Simulation summary

crystal  space group  case  functional  remark  result
HgSc2Se2Te2  No. 5  +1.5% biaxial strain in the (001) plane  N12  -  strain energy 1.474 meV per atom; average in-plane stress (σ_xx + σ_yy)/2 (tensile > 0) 0.550 GPa
SiO2  No. 5  -2.4% biaxial strain in the (010) plane, other dimensions held  non-SCC DFTB (tight binding)  -  strain energy 4.755 meV per atom; average in-plane stress (σ_xx + σ_yy)/2 (tensile > 0) -2.188 GPa
AlNbO4  No. 30  +0.8% uniaxial strain along [100]  LDA  -  strain energy 0.609 meV per atom; uniaxial stress σ (positive in tension) 2.487 GPa
beta-BeO  -  +2% uniaxial strain along [110], other dimensions held  PET-MAD-S 1.6 (machine-learned potential)  -  strain energy 3.327 meV per atom; uniaxial stress σ (positive in tension) 7.414 GPa
Rb3NbSeTe3  No. 160  +2.4% biaxial strain in the (0001) plane, other dimensions held  LDA  -  strain energy 3.649 meV per atom; average in-plane stress (σ_xx + σ_yy)/2 (tensile > 0) 0.699 GPa
AlB3N4  P-43m  -1.5% uniaxial strain along [110], other dimensions held  GFN1-xTB (tight binding)  -  strain energy 2.842 meV per atom; uniaxial stress σ (positive in tension) -8.533 GPa
RbCrF6  No. 148  -3.6% biaxial strain in the (0001) plane  r2SCAN  doubtful  strain energy 6.788 meV per atom
K2MgH3F  No. 71  +2% biaxial strain in the (001) plane  LDA  -  strain energy 2.497 meV per atom; average in-plane stress (σ_xx + σ_yy)/2 (tensile > 0) 1.521 GPa